First-principles data

With ωB97M-V//ωB97X-D3(BJ), we obtain for the gas-phase dissociation Si(OMe)3(Me-amd)⁺ → Si(OMe)2(Me-amd) + OCH3⁺ (rearranged) (Me-amd: N,N'-dimethylacetamidinato) (remark: not checked against measurements) an energy change on dissociation at 0 K of 4.33 eV.
With ωB97M-V//ωB97X-D3(BJ), we obtain for the gas-phase dissociation Cr(CO)4(NMe3)⁺ → Cr(CO)4 + NMe3⁺ (remark: not checked against measurements; far from the other functionals; the double hybrid and the other functionals disagree; a ground state's spin is unsure) an energy change on dissociation at 0 K of 2.83 eV.
Calculations on the gas-phase dissociation Hf(SiH3)(NMe2)3⁻ → Hf(SiH3)(NMe2)2⁻ + NMe2 with ωB97M-V//ωB97X-D3(BJ) (remark: not checked against measurements; a ground state's spin is unsure; spin-contaminated; the ion is at best metastable; a dipole-bound anion wouldn't show in this basis) yield an energy change on dissociation at 0 K of 3.84 eV.
With ωB97M-V//ωB97X-D3(BJ), we obtain for the gas-phase dissociation Sc(NMe2)2(OH)⁺ → Sc(NMe2)2⁺ + OH (remark: not checked against measurements) an energy change on dissociation at 0 K of 3.71 eV.
With ωB97M-V//ωB97X-D3(BJ), we obtain for the gas-phase dissociation Ru(CO)2(tBu-dad)⁺ → Ru(CO)(tBu-dad)⁺ (rearranged) + CO (tBu-dad: 1,4-di-tert-butyl-1,4-diazabutadiene) (remark: not checked against measurements; far from the other functionals) an energy change on dissociation at 0 K of 1.96 eV.
With ωB97M-V//ωB97X-D3(BJ), we obtain for the gas-phase dissociation RuH(iPr-amd)(CO)2⁻ → RuH(iPr-amd)(CO)⁻ + CO (iPr-amd: N,N'-diisopropylacetamidinato) (remark: not checked against measurements) an energy change on dissociation at 0 K of 1.42 eV.
Calculations on the gas-phase dissociation CrO2(OEt)2⁻ → CrO2(OEt) + OEt⁻ with ωB97M-V//ωB97X-D3(BJ) (remark: not checked against measurements; the double hybrid and the other functionals disagree) yield an energy change on dissociation at 0 K of 4.04 eV.
With ωB97M-V//ωB97X-D3(BJ), we obtain for the gas-phase dissociation Se(NH2)(NHtBu)⁺ → Se(NH2) + NHtBu⁺ (rearranged) (remark: not checked against measurements; the ion is at best metastable) an energy change on dissociation at 0 K of -0.34 eV.
With ωB97M-V//ωB97X-D3(BJ), we obtain for the gas-phase dissociation GaMe2(iPr-amd)⁻ → GaMe(iPr-amd) + CH3⁻ (iPr-amd: N,N'-diisopropylacetamidinato) (remark: not checked against measurements; the ion is at best metastable; a dipole-bound anion wouldn't show in this basis) an energy change on dissociation at 0 K of 2.45 eV.
With ωB97M-V//ωB97X-D3(BJ), we obtain for the gas-phase dissociation SeCl(OtBu)⁺ → Se(OtBu)⁺ + Cl (remark: not checked against measurements; the ion is at best metastable) an energy change on dissociation at 0 K of 2.47 eV.
With ωB97M-V//ωB97X-D3(BJ), we obtain for the gas-phase dissociation Zr(OMe)4(SMe2)⁺ → Zr(OMe)4 + Me2S⁺ (remark: not checked against measurements) an energy change on dissociation at 0 K of 1.08 eV.
Calculations on the gas-phase dissociation Sc(NH2)(NEtMe)2⁻ → Sc(NEtMe)2⁻ + NH2 with ωB97M-V//ωB97X-D3(BJ) (remark: not checked against measurements) yield an energy change on dissociation at 0 K of 3.88 eV.
With ωB97M-V//ωB97X-D3(BJ), we obtain for the gas-phase reaction Cr(CO)5(PF3)⁻ → Cr(CO)4(PF3)⁻ + CO (remark: not checked against measurements) an energy change on dissociation at 0 K of 0.02 eV.
Calculations on the gas-phase dissociation CoCp(CO)(thf)⁻ (in loosely held pieces) → Co(CO)(thf)⁻ (as loosely held pieces) + Cp (thf: tetrahydrofuran) with ωB97M-V//ωB97X-D3(BJ) (remark: not checked against measurements; spin-contaminated) yield an energy change on dissociation at 0 K of 4.12 eV.
With ωB97M-V//ωB97X-D3(BJ), we obtain for the gas-phase dissociation SiH2(NMe2)⁺ → SiH2 + NMe2⁺ (rearranged) (remark: not checked against measurements) an energy change on dissociation at 0 K of 2.42 eV.
Calculations on the gas-phase dissociation ScCp2(SH)⁻ → ScCp2⁻ + SH with ωB97M-V//ωB97X-D3(BJ) (remark: not checked against measurements; a ground state's spin is unsure) yield an energy change on dissociation at 0 K of 4.54 eV.
Calculations on the gas-phase dissociation SiCpH2⁻ → SiH2⁻ + Cp with ωB97M-V//ωB97X-D3(BJ) (remark: not checked against measurements) yield an energy change on dissociation at 0 K of 2.59 eV.
With ωB97M-V//ωB97X-D3(BJ), we obtain for the gas-phase dissociation CrCp(NH2)⁻ → Cr(NH2)⁻ + Cp (remark: not checked against measurements) an energy change on dissociation at 0 K of 3.14 eV.
With ωB97M-V//ωB97X-D3(BJ), we obtain for the gas-phase dissociation MoCl4(thf)2⁺ → MoCl3(thf)2 + Cl⁺ (thf: tetrahydrofuran) (remark: not checked against measurements; far from the other functionals) an energy change on dissociation at 0 K of 8.18 eV.
Calculations on the gas-phase dissociation La(OEt)3⁻ → La(OEt)2⁻ + OEt with ωB97M-V//ωB97X-D3(BJ) (remark: not checked against measurements; a structure keeps a stray imaginary mode) yield an energy change on dissociation at 0 K of 4.36 eV.
With ωB97M-V//ωB97X-D3(BJ), we obtain for the gas-phase dissociation Mg(OH)(dmap)⁺ (rearranged) → Mg(dmap) + OH⁺ (dmap: 1-dimethylamino-2-propoxo) (remark: not checked against measurements) an energy change on dissociation at 0 K of 9.93 eV.
Calculations on the gas-phase dissociation Co(CO)2(NO)(NCMe)⁻ (in loosely held pieces) → Co(CO)2(NO)⁻ + MeCN (NCMe: acetonitrile) with ωB97M-V//ωB97X-D3(BJ) (remark: not checked against measurements; the ion may have a lower form; spin-contaminated) yield an energy change on dissociation at 0 K of 0.46 eV.
Calculations on the gas-phase dissociation VHEt3⁺ (rearranged) → VEt3 + H⁺ with ωB97M-V//ωB97X-D3(BJ) (remark: not checked against measurements) yield an energy change on dissociation at 0 K of 10.01 eV.
Calculations on the gas-phase dissociation IrCp(CO)(thf)⁻ (in loosely held pieces) → IrCp(CO)⁻ + THF (thf: tetrahydrofuran) with ωB97M-V//ωB97X-D3(BJ) (remark: not checked against measurements) yield an energy change on dissociation at 0 K of 0.41 eV.